Calculated properties

The (001) surface of FeB-type titanium monosilicide (space group Pnma, #62) (9.9 Å thick film) was studied in DFT-r2SCAN, where its calculated bandgap equals 0.00 eV. In experiments on bulk TiSi (Pnma), the band gap is 0 eV (metallic, no gap).